First-principles data

1. As dangling-bond centre with one As, one Ga and one In neighbour near the interface of Al2O3 and As-terminated In0.5Ga0.5As(001), 1.4 Å into the In0.5Ga0.5As from interface 2, the lower As-terminated (001) face of In0.5Ga0.5As against Al2O3, total charge 0, reaction: As• + NH3 → As-NH2 + H: HSE06 + transition-state theory with a kT/h prefactor (remark: one path at one site in one model; the bonds that change differ from those named; the released atom ends up bonded, not free; not checked against measurements) log10 of the ZPE-corrected forward rate constant in s⁻¹ at 125 °C 2.8, log10 of the ZPE-corrected forward rate constant in s⁻¹ at 400 °C 7.2
2. a single Cu adatom on Ru(0001) with Si in a quarter of its top layer: transition-state theory on RPBE with PBEsol's prefactor (remark: not checked against measurements; the added element's arrangement is assumed; only a scale, as the barrier is under 3 kT) single-path hopping rate in the most favourable direction at 400 °C 1.5e+11 s⁻¹
3. O interstitial in an amorphous In-Zn mixed oxide (In:Zn = 1:1 by moles of metal), at a site where it rests at charge 0 as a peroxide ion, with O bonded to Zn at 1.99 Å, Zn at 2.16 Å, In at 2.21 Å, and O bonded to Zn at 2.12 Å, Zn at 2.19 Å, In at 2.30 Å: r²SCAN (remark: a learned potential made the glass; not checked against measurements, and a related check on crystals missed; a single hole may be bound too weakly; one site in one model) (1−/0) level's depth below the conduction band minimum 0.28 eV, (2−/1−) level's depth below the conduction band minimum 0.45 eV, (1−/0) level relative to the valence band maximum 0.71 eV, (2−/1−) level relative to the valence band maximum 0.54 eV
4. the asymmetric 48.9° grain boundary (1 -4 0)/(-10 -2 7) (Σ51) in fcc Rh: PBEsol + Landauer transport (remark: the same calculation in r2SCAN missed its lab check) RA 0.464 fΩ m², R̄ (incident from (1 -4 0) grain) 52.6 %, R̄ (incident from (-10 -2 7) grain) 51.7 %, conductance per area from the Landauer formula 1.122 ×10¹⁵ S/m²
5. β-Ga2O3 (C2/m) with Ta on 1.67% of the Ga sites (6.3×10²⁰ cm⁻³), periodic array of neutral dopants, site beside 6 O, at the undoped r2SCAN lattice, no spin-orbit coupling: r²SCAN (remark: not checked against measurements) band velocity renormalization v/v_undoped at the Fermi surface (corrected for Brillouin-zone folding) 0.97, retained spectral weight (unfolded band, Fermi surface) 97 %, Ta-derived fraction of the band at the Fermi level EF 1.7 %, projected weight of the undoped band on the atom to be replaced, at the Fermi surface 0.9 %
6. a-InGaZnO4, 24 Ga atoms, quenched structure 5, no defects: r²SCAN (remark: such values missed their lab check; a learned potential made the glass) site-averaged absolute value of C_Q for ⁷¹Ga (all Ga sites) 16.6 MHz, mean absolute ⁷¹Ga C_Q of the 18 GaO4 sites 16.4 MHz, mean absolute ⁷¹Ga C_Q of the 5 GaO5 sites 18.9 MHz
7. H-terminated Si(111) (one H per surface Si atom), reaction Si-H* + AlCl3 → Si-AlCl2* + HCl (ligand exchange on a hydrogen-ended surface), simulation box cross-sectional area: 1.15 nm2: r²SCAN+rVV10 (remark: not checked against measurements) reactant adsorption energy (negative if bound) -0.64 eV, ΔE_rxn (separated reactants → separated products) 0.99 eV, E(adsorbed products before desorption) − E(separated reactants) 0.47 eV, energy required to desorb the gaseous product 0.52 eV
8. CH2CCHCCH adsorbed on Mo(321): optB88-vdW//rev-vdW-DF2 (remark: the same calculation in rev-vdW-DF2 missed its lab check on binding energies) harmonic ΔG_ads at 200 °C, 10 Pa -4.18 eV, harmonic ΔG_ads at 300 °C, 10 Pa -3.86 eV, harmonic ΔG_ads at 400 °C, 10 Pa -3.55 eV
9. unsupported (001) nanosheet comprising 6 cationic layers of orthorhombic Pca21-HfO2, polar axis c, 1×2 cell, with 2 × (OH⁻ added on the positive face and H⁺ added on the negative face), doped with 1 Nb for Hf and 1 N for O per 52 Å² cell, dopants in the outermost cation layer at the polarization's negative face: r²SCAN+rVV10 (remark: not checked against measurements; sensitive to the arrangement of H) E_vac offset change vs. undoped film (P+ face minus P− face) -1.30 eV
10. gaseous SiF2(NH3), name: amminedifluorosilicon: ωB97M-V//ωB97X-D3(BJ) (remark: not checked against measurements; the ion is at best metastable) VDE of the anionic complex of weakly interacting fragments 0.64 eV
11. the gas-phase oxidative addition Ru(CO)3 + HCl → RuHCl(CO)3: ωB97X-D3(BJ) q_Hirshfeld(Ru) in the first reactant 0.20 e, d(Cl–H) of the reacting bond in the second reactant 1.28 angstrom, Cl–H Mayer bond order in the second reactant (reacting bond) 0.99, Hirshfeld partial charge on the Cl atom of the second reactant -0.13 e
12. gas-phase dissociative ionization e⁻ + CH3CHFCH3 → iPr + F⁺ + 2 e⁻, parent molecule: 2-fluoropropane: CCSD(T)//ωB97X-D3(BJ) thermochemical reaction threshold ΔE(0 K) 22.22 eV
13. m-hafnium dioxide, substitutional tungsten impurity at the hafnium site: HSE06 (remark: spin-orbit coupling matters here, and is left out; less sure for a partly filled d or f shell; a charge may not be stable; the host's gap may be too narrow) (1−/0) level relative to the valence band maximum 5.24 eV, (1−/0) level's depth below the conduction band minimum 0.44 eV, (2−/1−) level relative to the valence band maximum 5.46 eV, (2−/1−) level's depth below the conduction band minimum 0.22 eV
14. GaMe3 adsorbed on diamond(100)-(2×1), with one H on each dimer atom, coverage 0.99 × 10¹⁴ cm⁻², molecular state: ωB97M-V//r²SCAN+rVV10 (remark: not checked against measurements) adsorption energy E_ads (negative = exothermic) -0.52 eV
15. Si4O5N2 (amorphous), reaction Si-N + NH3 → Si-NH2 + H-N of one molecule with one Si-N bond, average of 3 typical bonds: PBE0-D3(BJ) on r²SCAN+rVV10 geometries (remark: barely checked against measurements; a learned potential made the glass; probably about 0.2 eV too low, to judge by coupled cluster on molecules; at some sites the attacked bond doesn't fully break; at some sites a higher saddle may lie on the way) relative TS energy ΔETS (w.r.t. the gas-phase reactant and guest-free glass) 2.17 eV
16. (B, Gd)-codoped w-AlN with B on 8.33% and Gd on 8.33% of cation sites, σ = 0, monodomain, single SQS configuration, Al40B4Gd4N48: HSE06 (remark: not checked against measurements) piezoelectric coefficient e33 1.73 C/m², piezoelectric coefficient e31 -0.47 C/m², piezoelectric coefficient e15 -0.34 C/m², e31,f -1.11 C/m²